[PBEsol] TiMo2NbC4 in C2/m: softest optical mode frequency at q = 0 (negative if unstable) = 109.2 1/cm
[HSE06+D3(BJ)] HfTiS₂Se₂ in #12, neutral hafnium antisite on the titanium site, 36-atom cell: computed maximum gap around the Fermi energy = 0.633 eV, computed energy separation between the highest filled and lowest empty states = 0.633 eV
[PBEsol] CuSn2 in Pnma, (001) surface, 17.6 Å film: E_surf = 0.49 J/m^2
[r2SCAN] intermetallic IrAl₃ in #194, lithium substituting for iridium, 12.5% Li: lattice constant a = 4.261 Å, c-axis lattice parameter = 7.785 Å, mean distance between the dopant and its 11 nearest neighbours = 2.645 Å, ΔV_atom/V_atom = 0.091 %
[r²SCAN+D3(BJ)] platinum silver palladium germanide (Pt₈AgPd₃Ge₄) in #8: electronic density of states near the Fermi level (within about 0.4 eV) = 0.310 states/eV per atom, alloy formation enthalpy from the C2/m parent compounds Pt₂PdGe and Pt₂AgGe = 1.574 meV/atom
[r²SCAN+D3(BJ)] CuSiP₂ in #122: electronic density of states near the Fermi level (within about 0.4 eV) = 0.472 states/eV per atom
[r2SCAN] scandium copper silicide (ScCu₂Si) in #63, arsenic substituting for silicon, 1 in 8: ΔE_sub = -0.46 eV
[r2SCAN] tantalum molybdenum nitride (TaMoN) in #8, (010) surface, 7.3 Å film: E_surf = 2.85 J/m^2